Simulation summary

| Compound | Symmetry | Case | Theory | Remark | Result |
|---|---|---|---|---|---|
| Ti | P6$_{3}$/mmc | unsupported 0.51-nm-thick nanosheet with (10$\bar{1}$0) faces, made, 4-atomic-layer slab, Ti-terminated on both sides with an unrelaxed first interlayer spacing of 0.85 Å | RPBE on rescaled r2SCAN geometries | not checked against measurements | per-atom excess energy E$_{exc}$ vs. bulk (0 K) 0.816 eV atom⁻¹; (E − E$_{bulk}$)/A at 0 K (A the nominal surface area) 1.88 J/m2 |
| intermetallic Al$_{3}$Zr | I4/mmm | unsupported 0.83-nm-thick nanosheet with (101) faces, made, D0₂₃, 17 atomic layers, symmetric Al termination, cleaved 0.49 Å above the next Al plane | RPBE on rescaled r2SCAN geometries | not checked against measurements | energy ΔE above the bulk crystal at T = 0 K with Al metal as the reservoir for atoms in excess of stoichiometry 0.438 eV atom⁻¹; surface energy per nominal area at 0 K (excess atoms referenced to Al metal) 1.65 J/m2 |